Simulation summary

We ran HLE17 on tetragonal Pb2Lu (I4/mmm) and found that its density of electronic states g(E) within roughly 0.2 eV on either side of the Fermi level is 0.802 states/eV per atom and its ⟨v_F⟩ is 6.999 10⁵ m/s.
We ran r2SCAN+rVV10 on monoclinic CoSc5 (C2/m) and found that its density of electronic states g(E) within roughly 0.2 eV on either side of the Fermi level is 1.190 states/eV per atom.
When La6Hf2Sc (Immm) is calculated with MS0, the formation enthalpy is 0.15 eV per atom.
When Co2Ni3PtSi6 (Pm) is calculated with HSE06, the density of electronic states g(E) within roughly 0.4 eV on either side of the Fermi level is 0.158 states/eV per atom.
We ran PBEsol on monoclinic Zn4Cd2S3Se3 (Cm) and found that its conduction-band effective mass is 0.11 m0.
When Mg2Pb3S3Se2 (R3m) is calculated with PET-OMAD-S (machine-learned potential), the formation enthalpy is -0.84 eV per atom.
When tetragonal Pd2HfSr (P4/mmm) is calculated with MACE-MPA-0 (machine-learned potential), the lowest q = 0 optical phonon frequency ν_opt (minus sign if imaginary) is 67.38 cm⁻¹.
We ran sX-LDA on a free-standing 2D crystal of tetragonal YbOBr (ytterbium oxybromide) (P4/nmm) (2L) (remark: 4f levels left out) and found that its calculated band gap is 5.45 eV.
When monoclinic ordered In1.5Al0.5NAs (Cm) is calculated with PBEsol, the density of electronic states g(E) within roughly 0.4 eV on either side of the Fermi level is 0.164 states/eV per atom.
When Zr substituting for Al (ZrAl) in A15 AlMo3 (1-in-8 replacement) is calculated with LDA, the density of electronic states g(E) within roughly 0.4 eV on either side of the Fermi level is 0.505 states/eV per atom.
We ran PET-OMAD-S (machine-learned potential) on monoclinic CdCu2SiSSe3 (Cm) and found that its bulk elastic modulus is 70 GPa.
When Au substituting for Mg (14-fold site) in Ba4Mg3Ag (P4/mmm) (1 in 12) is calculated with LDA, the density of electronic states g(E) within roughly 0.4 eV on either side of the Fermi level is 0.893 states/eV per atom.
When S substituting for B (SB) in hexagonal Fe3ZrB2 (P6/mmm) (1-in-12 replacement) is calculated with r2SCAN (remark: doubtful: it includes the strain energy of another functional's geometry), the substitution energy is 0.24 eV.
We ran OFR2 on monoclinic AgPdF4 (C2/c) and found that its density of electronic states g(E) within roughly 0.4 eV on either side of the Fermi level is 0.509 states/eV per atom.
We ran HSE06 on As substituting for Te (AsTe) (site 1 of 6) in trigonal Mo3TiS2Te6 (P3m1) (1-in-24 replacement) (remark: doubtful: it includes the strain energy of another functional's geometry) and found that its substitution energy is 0.72 eV.
When the hexagonal ordered Sn0.5Ge0.5 (10-10) surface (P6_3mc) (H-passivated thin film, t = 7.5 Å) is calculated with r2SCAN, the CBM depth below vacuum is 3.60 eV.
When cubic Co2La (Fd-3m) is calculated with PBEsol (remark: doubtful), the density of electronic states g(E) within roughly 0.4 eV on either side of the Fermi level is 1.353 states/eV per atom, the near-E_F spin polarization is -31.62 % and the maximum local spin moment is 0.372 μB.
When hexagonal YHBrI (P-6m2) is calculated with HSE06+D3(BJ), the calculated largest energy gap near the Fermi level is 3.940 eV and the calculated energy gap between occupied and unoccupied states is 3.940 eV.
We ran PET-OMat-S+D3(BJ) (machine-learned potential) on a neutral Ga vacancy (VGa) (site 2 of 2) in orthorhombic ordered In0.5Ga0.5N (Amm2) (32-atom cell, μ_i = μ_i(pure element)) and found that its formation enthalpy is 7.29 eV.
When S substituting for Se (SSe) (6-fold site) in rhombohedral As4Se3 (tetraarsenic triselenide) (R-3m) (1-in-21 replacement) is calculated with HSE06+D3(BJ), the calculated energy gap between occupied and unoccupied states is 0.019 eV.
We ran HSE06 on a (001)-oriented film of AgNiO2 (silver nickelate) (thickness ≈ 7 Å, indices referred to the ordered cell, Cu substituted for the outermost Ag) and found that its calculated band gap is 0.00 eV.
When CaRh2Al2 (P4/mbm) is calculated with r2SCAN, the formation enthalpy is -0.84 eV per atom.
We ran r2SCAN on Mo substituting for Sn in Au5Sn (R32) (1 in 4) and found that its cell parameter a is 5.075 Å, its unit-cell parameter c is 14.58 Å, its mean dopant–neighbour distance over the 12 closest atoms is 2.876 Å and its lattice volume change on a per-atom basis is -1.691 %.
We ran LDA on the hexagonal CuYP (11-20) surface (P-6m2) (d_slab = 11.7 Å) and found that its workfunction is 4.09 eV.